Calculated properties

formula; symmetry; case; functional; dNN(Bi–N) at q = -1 [Å]; bismuth displacement from the lattice site in the -1 charge state [Å]
YAl3N4; No. 8; bismuth replacing yttrium (Bi_Y), an ordered alloy; DFT (r2SCAN); 2.29; 0.28